* CsAu3Se2 (P-3m1, #164): r2SCAN+rVV10 elastic constant (C11) 32.0 GPa, elastic constant (C12) 14.7 GPa, elastic constant (C13) 15.5 GPa, elastic constant (C33) 20.3 GPa, elastic constant (C44) 14.4 GPa, elastic constant (C14) -6.9 GPa
* CuSnF6 (C2/c, #15): r2SCAN elastic constant (C46) 0.8 GPa
* Sc3CoZn2 (P4/mmm, #123): r2SCAN elastic constant (C11) 139 GPa, elastic constant (C12) 58.1 GPa, elastic constant (C13) 67.1 GPa, elastic constant (C33) 119 GPa, elastic constant (C44) 71.9 GPa, elastic constant (C66) 66.4 GPa
* gallia (Ga2O3) (R-3, #148): r2SCAN elastic constant (C11) 398 GPa, elastic constant (C12) 162 GPa, elastic constant (C13) 91.5 GPa, elastic constant (C33) 276 GPa, elastic constant (C44) 67.0 GPa, elastic constant (C14) 4.5 GPa
* YFeRhSi2 (I-4m2, #119): r2SCAN elastic constant (C11) 240 GPa, elastic constant (C12) 107 GPa, elastic constant (C13) 82.4 GPa, elastic constant (C33) 194 GPa, elastic constant (C44) 94.6 GPa, elastic constant (C66) 81.8 GPa
* Fe3Co4Ga (P4/mmm): r2SCAN elastic constant (C11) 382 GPa, elastic constant (C12) 84.0 GPa, elastic constant (C13) 154 GPa, elastic constant (C33) 301 GPa, elastic constant (C44) 151 GPa, elastic constant (C66) 77.5 GPa
* GdRh2 (Fd-3m): r2SCAN elastic constant (C11) 223 GPa, elastic constant (C12) 133 GPa, elastic constant (C44) 77.0 GPa
* La4CoSn2 (P21/m): r2SCAN elastic constant (C46) 11.3 GPa
* Sr2PtGa3 (Pmm2, #25): r2SCAN elastic constant (C44) 26.7 GPa, elastic constant (C55) 26.7 GPa, elastic constant (C66) 29.1 GPa
* In2(C2O4)(SeO3)2·4H2O (P-1, #2): r2SCAN+rVV10 elastic constant (C11) 54.1 GPa, elastic constant (C12) 15.9 GPa, elastic constant (C13) 24.5 GPa, elastic constant (C22) 39.8 GPa, elastic constant (C23) 24.6 GPa, elastic constant (C33) 119 GPa
* Sr2Ca3Si7 (P-62m): r2SCAN elastic constant (C11) 112 GPa, elastic constant (C12) 30.3 GPa, elastic constant (C13) 29.9 GPa, elastic constant (C33) 129 GPa, elastic constant (C44) 36.9 GPa
* Ir2Ga9 (P2_1/c, #14): r2SCAN elastic constant (C44) 77.6 GPa, elastic constant (C55) 48.9 GPa, elastic constant (C66) 70.4 GPa, elastic constant (C15) -27.5 GPa, elastic constant (C25) 1.9 GPa, elastic constant (C35) -13.0 GPa